Calculated properties

AlMg2SbO6 (space group R3, No. 146) by DFT (PBEsol) → elastic Debye temperature θ_D 722.7 K
CaNi4Ge6(001) surface (space group I-42m, No. 121), film thickness 13.1 Å by hybrid DFT (HSE06) → DOS within ~0.2 eV of E_F 0.292 states/eV per atom